Simulation summary

* simple cubic As: rVV10 (remark: doubtful) electronic density of states near the Fermi level (within about 0.4 eV) 0.385 states/eV per atom, G$_{H}$ 32.04 GPa, Hill-averaged Young's modulus 83.77 GPa, isotropic Poisson ratio (VRH) 0.307 [experimental value: As (R-3m): Young's modulus = 39 GPa]
* Ce-Pd-Pt-Al compound Ce$_{2}$PdPt$_{5}$Al$_{4}$ (Cmmm): rev-vdW-DF2+SOC (remark: doubtful) electronic density of states near the Fermi level (within about 0.4 eV) 1.637 states/eV per atom
* Cr2TiW2N5 (P3m1), P3m1 order with 10% unlike pairs: r2SCAN meta-GGA electronic density of states near the Fermi level (within about 0.4 eV) 0.463 states/eV per atom, spin polarization P close to the Fermi level 63.80 %, largest local spin magnetic moment μ$_{spin}$ 1.689 μ_B
* Ti-Ta-Nb compound Ti$_{10}$TaNb (C2/m): DFT-LDA electronic density of states near the Fermi level (within about 0.4 eV) 1.635 states/eV per atom
* Nb7Ni (R-3m): optPBE-vdW electronic density of states near the Fermi level (within about 0.4 eV) 1.007 states/eV per atom
* Hf$_{2}$CN (I4$_{1}$/amd): DFT-LDA electronic density of states near the Fermi level (within about 0.4 eV) 0.216 states/eV per atom
* TiCu3Al8 (C222), at 12 GPa: HSE06 hybrid DFT electronic density of states near the Fermi level (within about 0.4 eV) 0.261 states/eV per atom
* Fe-Ir-Pd-Ni compound Fe$_{7}$Ir$_{3}$PdNi$_{3}$ (P4mm): r2SCAN meta-GGA electronic density of states near the Fermi level (within about 0.4 eV) 0.916 states/eV per atom, spin polarization P close to the Fermi level -37.62 %, largest local spin magnetic moment μ$_{spin}$ 3.203 μ_B
* hafnium niobium oxide (HfNb$_{3}$O$_{8}$) (R-3m), -2% equibiaxial strain in (0001): DFT (PBEsol) electronic density of states near the Fermi level (within about 0.4 eV) 0.852 states/eV per atom, strain energy E$_{s}$ 5.839 meV per atom, average in-plane stress (σ$_{xx}$ + σ$_{yy}$)/2 (tensile > 0) -2.592 GPa
* chromium telluride (Cr$_{3}$Te$_{4}$) (R-3): DFT-LDA electronic density of states near the Fermi level (within about 0.4 eV) 0.659 states/eV per atom
* lutetium titanium carbide (LuTi$_{3}$C$_{3}$) (Cc): r2SCAN meta-GGA electronic density of states near the Fermi level (within about 0.4 eV) 0.557 states/eV per atom
* Fe-Pd-Au compound Fe$_{2}$Pd$_{6}$Au (Fmmm), spin-paired calculation: r2SCAN meta-GGA electronic density of states near the Fermi level (within about 0.4 eV) 1.662 states/eV per atom
* Mn-Nb-Zn compound Mn$_{3}$NbZn$_{8}$ (P3m1), pressurized to 10 GPa: DFT (PBEsol) electronic density of states near the Fermi level (within about 0.4 eV) 0.562 states/eV per atom, spin polarization P close to the Fermi level -30.49 %, largest local spin magnetic moment μ$_{spin}$ 3.041 μ_B
* Ga5Sb2AsTe3 (Pmm2): DFT (PBEsol) electronic density of states near the Fermi level (within about 0.4 eV) 0.068 states/eV per atom, G$_{H}$ 23.34 GPa, Hill-averaged Young's modulus 58.24 GPa, isotropic Poisson ratio (VRH) 0.248, longitudinal sound speed in the polycrystalline material 3.543 km/s, shear sound speed (polycrystalline) 2.052 km/s
* Ge4Si5C3 (P3m1), +1.6% biaxial strain in the (0001) plane: GFN1-xTB (tight binding) electronic density of states near the Fermi level (within about 0.4 eV) 0.128 states/eV per atom, strain energy E$_{s}$ 4.860 meV per atom, average in-plane stress (σ$_{xx}$ + σ$_{yy}$)/2 (tensile > 0) 2.813 GPa
* Ti$_{3}$ZrS$_{3}$Se$_{5}$ (Cm), pressurized to 8 GPa: r2SCAN+D3(BJ) (remark: doubtful: the average over energy may be far from the value at the Fermi level itself, and can even change the other way) electronic density of states near the Fermi level (within about 0.4 eV) 0.241 states/eV per atom